First-principles data

When a freestanding HfO<sub>2</sub> membrane with (101) faces and 8 cation layers, derived from the polar oIII polymorph (Pca2_1) (polar axis along c, 4 H<sub>2</sub>O adsorbed on each surface per 36 Å² cell) is calculated with LDA on r2SCAN+rVV10 geometries (remark: not checked against measurements), the total energy of the corresponding bulk phase relative to the bulk m-phase (P21/c) is 48.6 meV per cation.